PtSeS on SnS
functional: r2SCAN+rVV10
interface binding energy: 20.96 meV/Å²
vdW gap width: 3.13 Å
dipole-induced potential step at the interface: 0.543 eV

Si(001)/VSi2 interface, with Pt segregation
functional: r2SCAN
interfacial energy σ: 1.26 J/m^2

I4/mmm Ba2ZrO4(001) on Pnma Nd2S3(101)
functional: r2SCAN+rVV10 with HSE06 band edges
remark: 4f levels left out
band offset VBM(Ba2ZrO4) − VBM(Nd2S3): -1.07 eV
band offset CBM(Ba2ZrO4) − CBM(Nd2S3): 2.11 eV

monoclinic NbAs2(20-1) grown on cubic TmMg(100)
functional: r2SCAN+rVV10
separation work: 3.21 J/m^2
shortest nearest-neighbour distance across the interface: 2.58 Å
Φ(NbAs2) − Φ(TmMg): 2.11 eV

SiGe(110)/HfRu interface
functional: r2SCAN
interfacial energy σ: 0.94 J/m^2

amorphous Hf0.5Ti0.5O1.71N0.19 on GaN
functional: dielectric-dependent PBE0
remark: a learned potential made the glass
theoretical gate dielectric bandgap: 4.306 eV

Cmce Ga(001) on P-3m1 MgBr2(0001)
functional: r2SCAN+rVV10
shortest nearest-neighbour distance across the interface: 3.49 Å
interfacial dipole shift: 0.29 eV

GaAs/AlAs0.75P0.25 on GaAs(001)
functional: HSE06+SOC
band offset CBM(AlAs0.75P0.25) − CBM(GaAs): -0.032 eV
band offset VBM(GaAs) − VBM(AlAs0.75P0.25): 0.668 eV
theoretical band gap of GaAs: 1.304 eV
theoretical band gap of AlAs0.75P0.25: 1.941 eV

P212121 Ag2SiO3(011) on Fd-3m C(110)
functional: r2SCAN+rVV10 with HSE06 band edges
band offset VBM(Ag2SiO3) − VBM(C): -0.06 eV
band offset CBM(Ag2SiO3) − CBM(C): -3.35 eV

ZnSe(001)/PdGa5 interface
functional: r2SCAN with HSE06 band edges
remark: this method failed its lab check
ΦBn: 0.87 eV
ΦBp: 1.43 eV

hexagonal InGaO3(11-20) grown on tetragonal Cu2ZnGeSe4(101)
functional: r2SCAN+rVV10
separation work: 1.08 J/m^2
shortest nearest-neighbour distance across the interface: 1.93 Å
interfacial dipole shift: -1.40 eV

tetragonal AgInS2(110) on top of tetragonal AgAlSe2(110), fit 3
functional: r2SCAN+rVV10 with HSE06 band edges
remark: this method missed its lab check
band offset VBM(AgInS2) − VBM(AgAlSe2): -0.15 eV
band offset CBM(AgInS2) − CBM(AgAlSe2): -1.01 eV

AlxGa1−xAs (x = 0.4375)/AlxGa1−xAs (x = 0.125) heterojunction, pseudomorphic on GaAs(001)
functional: HSE06+SOC
band offset CBM(Al0.125Ga0.875As) − CBM(Al0.4375Ga0.5625As): -0.298 eV
band offset VBM(Al0.4375Ga0.5625As) − VBM(Al0.125Ga0.875As): -0.179 eV
theoretical band gap of Al0.4375Ga0.5625As: 1.916 eV
theoretical band gap of Al0.125Ga0.875As: 1.439 eV

4H-SiC with an amorphous HfxSi1−xO2 (x = 0.6) overlayer
functional: r2SCAN with hybrid band edges
remark: a learned potential made the glass; this method failed a lab check: barrier for electrons
conduction band offset (Hf0.6Si0.4O2 minus 4H-SiC): 1.78 eV

orthorhombic Ca2Ge(100) on top of rhombohedral Ga2O3(0001)
functional: r2SCAN+rVV10 with HSE06 band edges
band offset VBM(Ca2Ge) − VBM(Ga2O3): 3.57 eV
band offset CBM(Ca2Ge) − CBM(Ga2O3): -0.37 eV

TiN(001) on Y-ended YB2(0001) (aluminium diboride structure)
functional: r2SCAN+rVV10
interfacial spacing d: 2.56 Å

Ir(111)/Si3N4(10−10) (β-silicon nitride structure) stack
functional: r2SCAN+rVV10
interfacial spacing d: 1.95 Å

amorphous Be2Ga2O5 on 4H-SiC
functional: dielectric-dependent PBE0
remark: a learned potential made the glass
theoretical gate dielectric bandgap: 5.958 eV

tetragonal HfO2(001) grown on pyrochlore Gd2Sn2O7(110)
functional: r2SCAN+rVV10
separation work: 1.33 J/m^2
shortest nearest-neighbour distance across the interface: 2.01 Å
interfacial dipole shift: 1.48 eV

SiGe(110)/WB interface
functional: r2SCAN
interfacial energy σ: 1.64 J/m^2

CdZnTe2(110)/TiN interface
functional: r2SCAN
interfacial energy σ: 1.85 J/m^2

amorphous Al2O3 with a crystalline AlHf metal gate
functional: r2SCAN
remark: a learned potential made the glass
work function of the separated electrode: 3.788 eV
unrelaxed W_sep: 2.808 J/m^2

Pnma TiB(101) on P63mc ZnS(10-10) [4H polytype]
functional: r2SCAN+rVV10
shortest nearest-neighbour distance across the interface: 2.30 Å
interfacial dipole shift: -0.71 eV

Fm-3m TiC(100) on Pbam PbZrO3(001)
functional: r2SCAN+rVV10
shortest nearest-neighbour distance across the interface: 2.06 Å
interfacial dipole shift: 1.03 eV